Computed values

Sc2Zn2O5 [P63/mmc]; SevenNet-0 (machine-learned potential); elastic modulus C44: 41.06 GPa; Hill-averaged Poisson ratio: 0.347; speed of sound (longitudinal, polycrystalline): 6.876 km s⁻¹; transverse acoustic velocity v_T in polycrystalline form: 3.324 km s⁻¹; Θ_D (elastic): 477.4 K
ZrGe3Si2N8 [C2], +1.5% biaxial strain in the (001) plane; DFT (LDA); theoretical smallest valence-to-conduction band gap at the same k-point: 1.761 eV
ZnVAs [C2]; DFT-PBEsol; crystal density: 7.508 g cm⁻³; average nearest-neighbor distance: 2.491 Å; a-axis lattice constant: 4.735 Å; unit cell dimension b: 8.165 Å; length of lattice vector c: 6.572 Å; conventional unit cell angle β: 92.92 degrees
Zn4PdPtLi2 [R-3m]; DFT-PBEsol; theoretical electronic band gap: 0.00 eV
chalcopyrite CuBS2, -2.4% biaxial strain in the (001) plane; GLLB-SC (remark: doubtful); m_e*: 0.45 m0
EuPtAlGa2 [Imm2]; optB86b-vdW+U; total density of states (TDOS) at E_F: 0.392 states/eV per atom; electron spin polarization in an energy window around E_F: 4.59 %; highest spin moment of any atom: 6.705 μB
GaIn3N4 [P-43m], +1.2% biaxial strain in the (110) plane; DFT-PBEsol; E_strained − E_unstrained: 3.301 meV per atom; mean in-plane stress σ_∥ (positive = tensile): 3.211 GPa
Al3BN4 [Cmc21]; DFT-r2SCAN; theoretical smallest valence-to-conduction band gap at the same k-point: 4.569 eV
AlGaIn2S6 [P-6m2], at 4 GPa; DFT-PBEsol; a-axis lattice constant: 3.890 Å; length of lattice vector c: 15.08 Å; crystal density: 4.358 g cm⁻³; average nearest-neighbor distance: 2.392 Å; distance from sulfur to the closest atom in its first coordination shell: 2.246 Å; maximum distance from S to its first-shell neighbors: 2.620 Å
Ga4ZnCdO8 [C2/m]; GFN1-xTB (tight binding); G_H: 37.36 GPa; polycrystalline Young's modulus (Hill): 99.33 GPa
SnSi4C5 [P3m1], +1% uniaxial strain along [1-100]; HSE06@PBE; theoretical electronic band gap: 1.77 eV
Ni2GeSi [Pmm2], -1% uniaxial strain along [100]; WC; near-Fermi-level density of states (DOS, window half-width ≈ 0.2 eV): 0.308 states/eV per atom; mean Fermi speed: 5.885 10⁵ m/s
WO3 [P4/nmm]; PET-OMat-S (machine-learned potential); energy relative to the P6/mmm phase: -3.25 meV per atom
SnHfS2Se2 [P3m1]; PBE0@PBE; theoretical electronic band gap: 2.01 eV
Li4FeCo3O8 [R-3m]; DFT-PBE; ΔH_f: -1.52 eV per atom
Cu2Ni2Ru [C2/m], -3% biaxial strain in the (100) plane; CHGNet 0.3.0 (machine-learned potential); atomic volume: 11.7 Å^3/atom
rhombohedral perovskite MnLaO3, no spin; DFT-PBE (remark: doubtful: it includes the strain energy of another functional's geometry); ΔE vs. FM start: 1221 meV per Mn atom
NiHfGe2Si2 [F222]; DFT-PBE; ΔH_f: -0.07 eV per atom
AlInTe2 [R-3m]; DFT-r2SCAN; near-Fermi-level density of states (DOS, window half-width ≈ 0.2 eV): 0.149 states/eV per atom
Au4AgIn2Sn [Pmm2]; rSCAN; theoretical electronic band gap: 0.00 eV
MoNbS2Se2 [Cm]; PBE+D3(BJ); near-Fermi-level density of states (DOS, window half-width ≈ 0.2 eV): 0.532 states/eV per atom
Ni4YB [P6/mmm]; DFT (LDA); near-Fermi-level density of states (DOS, window half-width ≈ 0.4 eV): 0.543 states/eV per atom
Sc5BiSe2Te7, nanosheet; LAK; direction-averaged hole mass m_h (harmonic mean): 0.370 m0
Hf2Pb3S7 [I4/mmm]; DFT (LDA); theoretical smallest valence-to-conduction band gap at the same k-point: 1.067 eV
hexagonal NiAgO2 [P63/mmc]; LDA+U; net spin moment: 0.25 μB per atom
L21 SnMgNi2; DFT-PBEsol; bulk modulus K: 129 GPa
Co2Ir [I4/mmm]; MACE-MPA-0 (machine-learned potential) (remark: not the ground state; without LO-TO splitting); highest Γ-point phonon frequency: 230 cm⁻¹
Y2MgH8, nanosheet; DFT-r2SCAN (remark: without LO-TO splitting); highest Γ-point phonon frequency: 1742 cm⁻¹
SiGe [P3m1]; GFN1-xTB (tight binding); theoretical electronic band gap: 0.36 eV [lab value: Si0.5Ge0.5 (alloy, amorphous): optical gap = 1.45 eV (film, hydrogenated a-Si,Ge:H, about 50 at.% Ge, glow discharge, Tauc plot)]
open-framework Si (Si24) [Cmcm], -3.6% uniaxial strain along [010], other dimensions held; DFT-PBE; average nearest-neighbor distance: 2.307 Å; distance from silicon to the closest atom in its first coordination shell: 2.291 Å; maximum distance from Si to its first-shell neighbors: 2.385 Å
Y2Mg3P4 [P-43m]; DFT-r2SCAN; atomic volume: 26.8 Å^3/atom
TiMoN2 [P-6m2]; DFT-PBEsol; near-Fermi-level density of states (DOS, window half-width ≈ 0.2 eV): 0.577 states/eV per atom; mean Fermi speed: 2.733 10⁵ m/s